DFT results

Compound, Symmetry, System, Method, Remark, Result
interstitial carbon near the interface of nitridated SiO2 on 4H-polytype SiC(11-20), -, "0.9 Å into the 4H-SiC from interface 2, bonded to 1 C + 2 Si at charge +2, bonded to 4 Si at charge -2", DFT-HSE06, one site in one model; its depth differs with its charge, "spin-only total magnetic moment of the supercell, charge state +2 0.00 μ_B; closest-neighbor bond length of the C atom, to another C, charge state +2 1.257 Å; net atomic charge on the C atom from IAO population analysis, charge state +2 -0.31 e"
wurtzite-structure GaN containing 8.33 at.% lithium and 16.7 at.% hafnium relative to total cations, -, "stress-free, one quasi-random Ga36Hf8Li4N48 cell, lowest unconstrained path found for polarization reversal in 48 formula units", DFT-r2SCAN, not checked against measurements, polarization reversal barrier 77.1 meV per formula unit
a shorted capacitor of polar (Pca21) Hf0.5Zr0.5O2 (001) between W(110) electrodes, -, "8 cation planes thick, ordered alloy, bcc W strained to fit the film, abrupt single-domain model, polarization counted from cubic fluorite, with Mo in place of all the outermost cations and 1 O added for each outermost cation at its top interface, polarized away from the top interface", HSE06 band edges on the r2SCAN+rVV10 line-up, this method missed its lab check; sensitive to spin, electron barrier height for polarization directed away from the interface 2.63 eV; n-type SBH (polarization into the interface) 2.47 eV; hole Schottky barrier height with polarization pointing away from the interface 3.16 eV; hole barrier height for polarization directed toward the interface 3.33 eV
Cu substituting for Al at the Σ7 (321)[-111] symmetric tilt grain boundary in CsCl-type RuAl, -, one solute atom per 1.00 nm², RPBE, not checked against measurements, "Rice-Wang change in work of separation per solute atom, solute at its most stable site on either fracture surface (negative if embrittling) -0.22 eV"
corundum (Al2O3), -, "Hg-on-Al substitution (Hg_Al), charge +1, spin 1, about C3 symmetry, nucleus: O with 3 Al at 1.87 to 2.03 Å and 1 Hg at 2.17 Å, 2.17 Å from the atom with the most spin, mean of 3 alike", DFT-HSE06, -, smallest-magnitude principal value of the ¹⁷O hyperfine tensor 0.21 MHz; intermediate-magnitude principal value of the ¹⁷O hyperfine tensor 0.35 MHz; oxygen-17 hyperfine interaction tensor eigenvalue farthest from zero -68.2 MHz; core spin-polarisation contribution to A_iso(¹⁷O) 19.0 MHz
alpha-GaN, -, "Fe-on-Ga substitution neighboring a S-on-N substitution (Fe_Ga–S_N), charge +1, spin 5/2, about C3v symmetry, nucleus: Ga with 3 N at 1.91 Å and 1 S at 2.26 Å, 3.75 Å from the atom with the most spin, mean of 3 alike", PBEsol on HSE06 geometries, -, C_Q(⁶⁹Ga) 40.1 MHz; local spin population from Voronoi analysis 0.010 electrons
"Rh(fcc)/Nb(bcc, 4 ML)/Rh(fcc) stack in the (111)/(110)/(111) orientation", -, "listed from the bottom up, matched at 11:9:11 surface cells, strained by up to 0.4%, each crystal's close-packed rows turned from the last one's by 5° then 5°, the two leads aligned", DFT-r2SCAN, an idealized interface, interlayer separation d (lower Rh/Nb) 2.23 Å; shortest distance from atoms of the lower Rh slab to atoms of the Nb layer 2.62 Å
a-InGaZnO (In:Ga:Zn = 2:1:2), -, "In atom (with a share of the trapped electrons; neighbours O at 2.17, 2.20 and 2.42 Å; nearest metal Ga at 3.08 Å; 2.93 Å from the defect) at interstitial H (charge -1; as a hydroxyl; nearest metals In at 2.6 Å, In at 2.6 Å, Zn at 2.8 Å, In at 2.9 Å and Zn at 3.1 Å)", DFT-r2SCAN, "such values missed their lab check, which had only other elements; a learned potential made the glass; it may ionize in a larger cell; metals trap two of the electrons, and in HSE06 such forms are almost never as stable as charge +1", ¹¹⁵In quadrupolar coupling constant C_Q -297 MHz; asymmetry parameter of the nuclear quadrupole interaction 0.70
the product complex of the gas-phase ligand exchange TaHI4 + SiH4 → TaH2I3 + SiH3I, -, singlet, PW6B95-D3(BJ)//ωB97X-D3(BJ), not checked against measurements, H − H(separated reactants) at 298 K 35.4 kJ/mol
"AlN(0001), with OH on three in four of the top Al atoms and H2O on the rest", -, "recoil ejection of N from the surface, kick along the outward normal to the N atom, which has 4 N-Al bonds to the surface and lies 2.87 Å below the highest atom, 1.00 nm² cell at 0 K", r2SCAN+rVV10 on r2SCAN geometries, not checked against measurements, energy to remove a neutral N atom to infinity without relaxation 11.52 eV
cubic ordered ZnSe0.25S0.75, P-43m, "Nb-on-Zn substitution (Nb_Zn), an ordered alloy, with the pure elements as reservoirs", r2SCAN with HSE06 band edges, not checked against measurements, formation energy with the Fermi level at midgap 1.41 eV; ground-state defect charge for E_F − E_V = E_g/2 1 e
cleavage of surface-bound acetylacetonate into adsorbed CH3C(O)CHC(CH2)O and one hydrogen adatom on the (100) face of Ir, -, acac: acetylacetonate, harmonic transition-state theory on r2SCAN+rVV10//rev-vdW-DF2, the same calculation in rev-vdW-DF2 missed its lab check on barriers, "log10 k_f(200 °C) in s⁻¹ 9.3; log10 k_f(300 °C) in s⁻¹ 9.8; log10 k_f(400 °C) in s⁻¹ 10.2; log10 of the reverse rate constant in s⁻¹ at 300 °C, per site at unit coverages 3.0"